atomic Cl adsorbate on the Si-terminated TiSi(210) slab (bulk lattice parameters b < c < a) | detailed balance with unit sticking on RPBE//rev-vdW-DF2 (remark: the same calculation in rev-vdW-DF2 missed its lab check on binding energies) | log10 of the desorption rate constant in s⁻¹ (200 °C): -20.9 | log10 of the desorption rate constant in s⁻¹ (300 °C): -14.8 | log10 of the desorption rate constant in s⁻¹ (400 °C): -10.5